- AlSb (Pa-3, cubic): HSE03 computed bandgap energy 0.4 eV; vs expt.: AlSb (F-43m): band gap = 1.63 eV (300 K, bulk)